At the rev-vdW-DF2 level, TiF4 on an initially clean (110) surface of NiAl (coverage 1.08 per nm², intact) shows a shortest bond from adsorbate Ti to surface Ni of 2.26 Å.